Simulation summary

Within DFT (r2SCAN), CaZnAgGa [F-43m] is found to have a formation enthalpy of -0.19 eV atom⁻¹.
Ge2SSe3 [Pm] was studied in rev-vdW-DF2 (remark: doubtful: it includes the strain energy of another functional's geometry), where its formation enthalpy equals -0.15 eV atom⁻¹.
Y2Zn2NiPtGe4 [C222] was studied in WC (remark: doubtful: it includes the strain energy of another functional's geometry), where its formation enthalpy equals -0.66 eV atom⁻¹.
Within WC, ScLiSe2 [P-3m1] (remark: doubtful: it includes the strain energy of another functional's geometry) is found to have a formation enthalpy of -1.62 eV atom⁻¹.
HfZr2NbN4 [Pmm2] was studied in DFT (r2SCAN), where its formation enthalpy equals -1.71 eV atom⁻¹.
Within DFT (r2SCAN), Mg2Zn4S2Te3Se [C2] is found to have a formation enthalpy of -0.91 eV atom⁻¹.
Within DFT (r2SCAN), Mg2Ni4AsP3 [Amm2] is found to have a formation enthalpy of -0.52 eV atom⁻¹.
Within DFT-LDA, Mg4S3O5 [R3] (remark: doubtful: it includes the strain energy of another functional's geometry) is found to have a formation enthalpy of -1.57 eV atom⁻¹.
HZO [Pc] was studied in DFT-LDA (remark: doubtful: it includes the strain energy of another functional's geometry), where its formation enthalpy equals -4.09 eV atom⁻¹.
CsTlSnCl5Br [Imm2] was studied in mBEEF, where its formation enthalpy equals -1.45 eV atom⁻¹.
CsKAuP [Ama2] was studied in DFT (PBEsol), where its formation enthalpy equals -0.45 eV atom⁻¹.
KSrP [F-43m] was studied in DFT (PBEsol), where its formation enthalpy equals -0.66 eV atom⁻¹.
Within MS1, TaW3Se7Te [P3m1] (remark: doubtful: it includes the strain energy of another functional's geometry) is found to have a formation enthalpy of -0.49 eV atom⁻¹.
Within MACE-MPA-0 (machine-learned potential), HfPt2Si2 [I4/mmm] is found to have a formation enthalpy of -0.78 eV atom⁻¹.
NiPt2Se6 [R-3] was studied in r2SCAN+D3(BJ), where its formation enthalpy equals -0.40 eV atom⁻¹.
GaAlP2 [I-42d] was studied in DFT (PBEsol), where its formation enthalpy equals -0.49 eV atom⁻¹.
Within DFT (PBEsol), HfZrGa2 [Amm2] is found to have a formation enthalpy of -0.63 eV atom⁻¹.
Within r2SCAN+SOC, Ag2ZnSnS2Te2 [Fmm2] (remark: doubtful: it includes the strain energy of another functional's geometry) is found to have a formation enthalpy of -0.33 eV atom⁻¹.
GaAl3AsSb3 [Amm2] was studied in PET-OMAD-S (machine-learned potential), where its formation enthalpy equals -0.16 eV atom⁻¹.
Within PET-MAD-S 1.6 (machine-learned potential), HgZn2SeTe2 [P3m1] is found to have a formation enthalpy of -0.50 eV atom⁻¹.
PbSnS2 [Pmc2_1] was studied in vdW-DF2, where its formation enthalpy equals -0.68 eV atom⁻¹.
CaLa [P-3m1] was studied in r2SCAN+SOC, where its formation enthalpy equals 0.03 eV atom⁻¹.
KGeO6I [P312] was studied in hybrid DFT (HSE06), where its formation enthalpy equals -1.05 eV atom⁻¹.
Pb2IrBiO6 [R-3] was studied in hybrid DFT (HSE06), where its formation enthalpy equals -0.80 eV atom⁻¹.